Calculated properties

Compound	Symmetry	System	Functional	Remark	Result
Ni₂Pd₃(110) slab	C2/c	film thickness 8.2 Å	PBEsol	-	density of states within about 0.2 eV of the Fermi level 1.601 states/eV per atom; spin polarisation near the Fermi level -72.70 %; largest spin moment on one atom 0.952 μB
CoIn6Bi2	P-62m	(10-10) surface, 20.7 Å film	r2SCAN	doubtful	density of states within about 0.2 eV of the Fermi level 0.495 states/eV per atom
CrNb₂TaN₂(100) slab	P4/nmm	film thickness 4.6 Å	HSE06	-	density of states within about 0.2 eV of the Fermi level 0.490 states/eV per atom
PdRu₃Zr₂Si₃(010) slab	Amm2	film thickness 21.7 Å	r2SCAN+D3(BJ)	-	density of states within about 0.2 eV of the Fermi level 0.526 states/eV per atom
SbP₅(001) slab	P2₁/m	film thickness 16.3 Å	PBEsol+D3(BJ)	-	density of states within about 0.2 eV of the Fermi level 0.077 states/eV per atom
AlCu₂(001) slab	Cmcm	film thickness 4.2 Å	PBEsol	-	density of states within about 0.2 eV of the Fermi level 0.503 states/eV per atom
AgAuZrHf(110) slab	P4mm	film thickness 4.9 Å	PBEsol	-	density of states within about 0.2 eV of the Fermi level 1.018 states/eV per atom
AuAsTe(010) slab	Cm	film thickness 4.0 Å	HSE03+SOC	-	density of states within about 0.2 eV of the Fermi level 0.367 states/eV per atom
YCa₈	I4/mmm	-	vdW-DF2	-	density of states within about 0.2 eV of the Fermi level 1.651 states/eV per atom
AlCuLaSi₂	I-4m2	-	r2SCAN	-	density of states within about 0.2 eV of the Fermi level 0.403 states/eV per atom
Zn₂Zr₃O(001) slab	P4₁32	film thickness 3.6 Å	r2SCAN	-	density of states within about 0.2 eV of the Fermi level 0.868 states/eV per atom
Al₂Pt₃(0001) slab	P6₃/mmc	film thickness 19.4 Å	HSE12	-	density of states within about 0.2 eV of the Fermi level 0.211 states/eV per atom